Computed values

surface step RuF5* + H* → RuF4* + HF* on the Al-terminated RuAl(100) surface carrying 14.9 preadsorbed H per nm², surface cell area 1.07 nm² by harmonic transition-state theory on r²SCAN+rVV10//rev-vdW-DF2 (remark: the same calculation in rev-vdW-DF2 missed its lab check on clean surfaces' barriers; the layer rearranges into a higher form than its reference, and a lower one may exist; only an estimate, as no saddle converged; may be too fast, as any rise to the separated fragments isn't counted) → log10 of the forward reaction rate per site in s⁻¹ at unit coverages and 200 °C -21.0, log10 of the forward reaction rate per site in s⁻¹ at unit coverages and 300 °C -14.9, log10 of the forward reaction rate per site in s⁻¹ at unit coverages and 400 °C -10.7
elementary step Rh(cyclo[CCHCHCHCH])(ads) → Rh(ads) + cyclo[CCHCHCHCH](ads) on the Rh(100) surface by harmonic transition-state theory on optB88-vdW//rev-vdW-DF2 (remark: the same calculation in rev-vdW-DF2 missed its lab check on barriers; an adsorbate's ring lies on the surface, and has nearly left its metal; the saddle has no imaginary mode on a rigid slab) → log10 of the rate constant of the forward reaction in s⁻¹ at 200 °C 7.4, log10 of the rate constant of the forward reaction in s⁻¹ at 300 °C 8.3, log10 of the rate constant of the forward reaction in s⁻¹ at 400 °C 9.0
H loss from adsorbed HCOOH to give HCOO* and H* on Ru(0001) after preadsorption of 1.9 C5H5 per nm², surface cell area 1.59 nm² by harmonic transition-state theory on r²SCAN+rVV10//rev-vdW-DF2 (remark: the same calculation in rev-vdW-DF2 missed its lab check on clean surfaces' barriers) → log10 of the rate constant of the forward reaction in s⁻¹ at 200 °C 13.0, log10 of the rate constant of the forward reaction in s⁻¹ at 300 °C 13.1, log10 of the rate constant of the forward reaction in s⁻¹ at 400 °C 13.1, log10 of the reverse reaction rate per site in s⁻¹ at unit coverages and 300 °C -0.7
the reaction CH3* → CH2* + H* on Mo/Si-terminated tetragonal MoSi2(110) by harmonic transition-state theory on r²SCAN+rVV10//rev-vdW-DF2 (remark: the same calculation in rev-vdW-DF2 missed its lab check on barriers) → log10 of the rate constant of the forward reaction in s⁻¹ at 200 °C 8.1, log10 of the rate constant of the forward reaction in s⁻¹ at 300 °C 9.0, log10 of the rate constant of the forward reaction in s⁻¹ at 400 °C 9.6, log10 of the reverse reaction rate per site in s⁻¹ at unit coverages and 300 °C 6.6
the reaction MoO2(acac)2* → MoO2(CH3C(O)CC(CH3)O)(acac)* + H* on Mo(110) precovered with 24.0 B per nm², 1.75 nm² cell, acac: acetylacetonate by harmonic transition-state theory on RPBE//rev-vdW-DF2 (remark: a ligand has nearly left the adsorbed molecule; the barrier may be too high, as the path starts above the reactants' lowest state; the search may have missed a lower arrangement of the layer; may be too fast, as any rise to the separated fragments isn't counted) → log10 of the rate constant of the forward reaction in s⁻¹ at 200 °C -6.8, log10 of the rate constant of the forward reaction in s⁻¹ at 300 °C -3.3, log10 of the rate constant of the forward reaction in s⁻¹ at 400 °C -0.9
the reaction Ni(CH2CHCH2)2* → Ni(CH2CHCH2)(CH2CHCH)* + H* on Ni/Si-terminated NiSi(111) precovered with 5.2 CH3 per nm², 1.16 nm² cell by harmonic transition-state theory on optB88-vdW//rev-vdW-DF2 (remark: the same calculation in rev-vdW-DF2 missed its lab check on clean surfaces' barriers; the surface itself rearranges; the layer rearranges into a higher form than its reference, and a lower one may exist; may be too fast, as any rise to the separated fragments isn't counted) → log10 of the rate constant of the forward reaction in s⁻¹ at 200 °C -6.2, log10 of the rate constant of the forward reaction in s⁻¹ at 300 °C -3.5, log10 of the rate constant of the forward reaction in s⁻¹ at 400 °C -1.5, decadic logarithm of the reactive sticking coefficient at 300 °C in the absence of blocking by the layer -14.7
H2O* + I* -> HI* + OH* on Al/Cu-terminated θ CuAl2 (101) by harmonic transition-state theory on RPBE//rev-vdW-DF2 → log10 of the forward reaction rate per site in s⁻¹ at unit coverages and 200 °C 4.8, log10 of the forward reaction rate per site in s⁻¹ at unit coverages and 300 °C 6.1, log10 of the forward reaction rate per site in s⁻¹ at unit coverages and 400 °C 7.0, log10 of the reverse reaction rate per site in s⁻¹ at unit coverages and 300 °C 11.6
the reaction Al(N(CH3)2)Cl2* → AlCl2* + N(CH3)2* on Al/Cu-terminated η2-CuAl(001) (axes b < c < a) by harmonic transition-state theory on r²SCAN+rVV10//rev-vdW-DF2 (remark: the same calculation in rev-vdW-DF2 missed its lab check on barriers) → log10 of the rate constant of the forward reaction in s⁻¹ at 200 °C -0.3, log10 of the rate constant of the forward reaction in s⁻¹ at 300 °C 2.2, log10 of the rate constant of the forward reaction in s⁻¹ at 400 °C 3.9, log10 of the reverse reaction rate per site in s⁻¹ at unit coverages and 300 °C 9.1, log10 of the reaction probability per gas-surface collision at 300 °C 0.0
reaction RhCl3* + H* → RhCl2* + HCl* on Al/Rh-terminated RhAl(110) precovered with 11.9 H per nm², surface cell area 1.01 nm² by harmonic transition-state theory on rev-vdW-DF2 (remark: this method missed its lab check on clean surfaces' barriers; it may split as it lands; the layer rearranges into a higher form than its reference, and a lower one may exist; may be too fast, as any rise to the separated fragments isn't counted) → log10 of the forward reaction rate per site in s⁻¹ at unit coverages and 200 °C -4.2, log10 of the forward reaction rate per site in s⁻¹ at unit coverages and 300 °C -1.1, log10 of the forward reaction rate per site in s⁻¹ at unit coverages and 400 °C 1.1
surface reaction CH3NC(CH3)(O)NCH3(ads) → Me-amd(ads) + O(ads) on Co(0001), Me-amd: N,N'-dimethylacetamidinate by harmonic transition-state theory on optB88-vdW//rev-vdW-DF2 (remark: the same calculation in rev-vdW-DF2 missed its lab check on barriers) → log10 of the rate constant of the forward reaction in s⁻¹ at 200 °C 12.0, log10 of the rate constant of the forward reaction in s⁻¹ at 300 °C 12.3, log10 of the rate constant of the forward reaction in s⁻¹ at 400 °C 12.5, log10 of the reverse reaction rate per site in s⁻¹ at unit coverages and 300 °C -0.7
the reaction Al(Me-amd)(CH3)* → Al(CH3)* + Me-amd* on Al-terminated Ni2Al3(10-11), Me-amd: N,N'-dimethylacetamidinate by harmonic transition-state theory on optB88-vdW//rev-vdW-DF2 (remark: the same calculation in rev-vdW-DF2 missed its lab check on barriers) → log10 of the rate constant of the forward reaction in s⁻¹ at 200 °C 4.6, log10 of the rate constant of the forward reaction in s⁻¹ at 300 °C 6.3, log10 of the rate constant of the forward reaction in s⁻¹ at 400 °C 7.4, log10 of the reverse reaction rate per site in s⁻¹ at unit coverages and 300 °C 5.3
the reaction SiH2Cl2* → SiH2Cl* + Cl* on Si-terminated TaSi2(10-12) precovered with 9.2 Cl per nm², 1.53 nm² cell by harmonic transition-state theory on r²SCAN+rVV10//rev-vdW-DF2 (remark: the same calculation in rev-vdW-DF2 missed its lab check on clean surfaces' barriers; the surface itself rearranges; the layer rearranges into a lower form than its reference; it may split as it lands; the layer has a lower arrangement that the search missed; counts from the reactant's rearranged layer; the top may be too high, as its layer is in a higher form than the reactant's; may include a further rebuilding of the surface; the layer is metastable; only an estimate, as no saddle converged) → log10 of the rate constant of the forward reaction in s⁻¹ at 200 °C -20.9, log10 of the rate constant of the forward reaction in s⁻¹ at 300 °C -15.5, log10 of the rate constant of the forward reaction in s⁻¹ at 400 °C -11.7
the reaction SiH2I2* → SiHI2* + H* on Si-terminated IrSi(011) (axes b < a < c) precovered with 7.6 Si per nm², 1.57 nm² cell by harmonic transition-state theory on rev-vdW-DF2 (remark: this method missed its lab check on clean surfaces' barriers) → log10 of the rate constant of the forward reaction in s⁻¹ at 200 °C 11.4, log10 of the rate constant of the forward reaction in s⁻¹ at 300 °C 11.6, log10 of the rate constant of the forward reaction in s⁻¹ at 400 °C 11.7, log10 of the reverse reaction rate per site in s⁻¹ at unit coverages and 300 °C -7.5, log10 of the reaction probability per gas-surface collision at 300 °C -0.5
SiH2I2* dissociation into SiH2I* and I* on Si-terminated Mo3Si(110) with 8.9 preadsorbed Cl atoms per nm², surface cell area 1.35 nm² by harmonic transition-state theory on rev-vdW-DF2 (remark: this method missed its lab check on clean surfaces' barriers; it may split as it lands; the layer rearranges into a higher form than its reference, and a lower one may exist) → log10 of the rate constant of the forward reaction in s⁻¹ at 200 °C -19.1, log10 of the rate constant of the forward reaction in s⁻¹ at 300 °C -13.7, log10 of the rate constant of the forward reaction in s⁻¹ at 400 °C -9.9
Ir(100): cyclo[CCH2CH2CHCHCH2CH2CH]* → cyclo[CCCH2CH2CHCHCH2CH2]* + H* by harmonic transition-state theory on RPBE//rev-vdW-DF2 → log10 of the rate constant of the forward reaction in s⁻¹ at 200 °C 12.2, log10 of the rate constant of the forward reaction in s⁻¹ at 300 °C 12.3, log10 of the rate constant of the forward reaction in s⁻¹ at 400 °C 12.5, log10 of the reverse reaction rate per site in s⁻¹ at unit coverages and 300 °C 5.6
the reaction HfCpCl3* + H* → HfCl3* + CpH* on Hf/N-terminated HfN(100) by harmonic transition-state theory on r²SCAN+rVV10//rev-vdW-DF2 (remark: the same calculation in rev-vdW-DF2 missed its lab check on barriers; the saddle is only one stage's, and another may be higher; DFT didn't follow the whole path) → log10 of the forward reaction rate per site in s⁻¹ at unit coverages and 200 °C -4.5, log10 of the forward reaction rate per site in s⁻¹ at unit coverages and 300 °C -1.5, log10 of the forward reaction rate per site in s⁻¹ at unit coverages and 400 °C 0.7, log10 of the reverse reaction rate per site in s⁻¹ at unit coverages and 300 °C 7.5